Calculated properties

formula  space group  case  functional  remark  surface energy σ [J m-2]
Au$_{6}$GeBi$_{2}$  P-3m1  (0001) slab, 12.3 Å slab  PET-OMat-S (machine-learned potential)  -  0.49
Al2B3As3Sb2  Imm2  (010) surface, 5.6 Å film  rev-vdW-DF2  doubtful: it includes the strain energy of another functional's geometry  0.90
Sr$_{6}$SiSn$_{2}$  P-62m  (10-10) slab, 22.4 Å slab  HSE06 hybrid DFT  doubtful: it includes the strain energy of another functional's geometry  0.60
Sc$_{2}$MnRh$_{3}$  Cmmm  (010) slab, 19.7 Å slab  HSE06 hybrid DFT  doubtful: it includes the strain energy of another functional's geometry  2.00
MgAgCu$_{2}$  I4/mmm  (100) slab, 7.7 Å slab  DFT-LDA  doubtful: it includes the strain energy of another functional's geometry  1.53
Ti2FePt  P4/mmm  (110) surface, 10.1 Å film  rev-vdW-DF2  doubtful: it includes the strain energy of another functional's geometry  2.32
CeTi$_{2}$O$_{6}$  P-31m  (11-20) slab, 10.1 Å slab  HSE06 hybrid DFT  -  0.97
Ti$_{3}$Cu$_{2}$O  P4$_{1}$32  (001) slab, 8.3 Å slab  HSE06 hybrid DFT  doubtful: it includes the strain energy of another functional's geometry  2.05
ordered Mg$_{0.5}$Zn$_{0.5}$Sc  P4/mmm  (110) slab, 9.4 Å slab  PET-OMAD-S (machine-learned potential)  -  1.16
KClF2  R-3m  (11-20) surface, 8.6 Å film  SCAN+rVV10  doubtful: it includes the strain energy of another functional's geometry  0.21
CrCo$_{3}$  I4/mmm  (100) slab, 3.5 Å slab  MEAM (force field)  -  1.87
Ag$_{2}$HgGeSe$_{4}$  I-42m  (100) slab, 5.9 Å slab  optPBE-vdW  doubtful: it includes the strain energy of another functional's geometry  0.45